Q: What does DFT (PBEsol) give for the Σ73 (830)[001] symmetric tilt grain boundary in fcc Al (remark: the same calculation in r2SCAN missed its lab check)?
A: The grain boundary energy is 0.583 J/m².

Task: estimate the DFT (PBEsol) result for the Σ73 (11 -3 4)[11-2] symmetric tilt grain boundary in bcc Ta (remark: the same calculation in r2SCAN missed its lab check; a lower structure may exist; may depend on the cell's size).
Answer: grain boundary energy 1.407 J/m²

Q: What does DFT (r2SCAN) give for the asymmetric 41.0° grain boundary (1 -11 7)/(3 -3 1) (Σ57) in bcc Mo (remark: not checked against measurements)?
A: The grain boundary energy is 2.3 J/m².

Q: What does RPBE give for the Σ75 (7-51)[11-2] symmetric tilt grain boundary in fcc Cu (remark: the same calculation in r2SCAN missed its lab check)?
A: The grain boundary energy is 0.577 J/m².

Q: What does RPBE give for the Σ9 (221)[1-10] symmetric tilt grain boundary in rock-salt ZrN (remark: not checked against measurements)?
A: The grain boundary energy is 1.965 J/m².

Q: What does DFT (r2SCAN) give for [1-210]-tilt (10-11) symmetric grain boundary in hexagonal close-packed osmium (remark: this method missed its lab check)?
A: The grain boundary energy is 0.770 J/m² and the excess volume per area is 0.06 Å.

Q: What does RPBE give for the Σ21 [-111] symmetric tilt grain boundary with a (541) boundary plane in fcc gold (remark: the same calculation in r2SCAN missed its lab check; may depend on the cell's size)?
A: The grain boundary energy is 0.315 J/m².

Task: estimate the DFT (r2SCAN) result for the asymmetric 61.9° grain boundary (1 -5 5)/(-7 -1 1) (Σ17) in CsCl-type RhAl (remark: not checked against measurements).
Answer: grain boundary energy 1.76 J/m²